Q: What does r²SCAN+rVV10 give for Ta8Ru (21-31) in R-3, no. 148?
A: The work function is 3.91 eV.

Q: What does TASK give for Cd2ZnTe3 in Cc, no. 9?
A: The computed excess of the least direct gap over the band gap in TASK is 0.00 eV.

Task: estimate the HSE06 result for YVNi2Sn2 in R3m, no. 160.
Answer: computed least direct gap 1.10 eV

Task: estimate the r2SCAN result for the (01-12) surface of TiTa6Nb2 in P-3m1.
Answer: work function 4.34 eV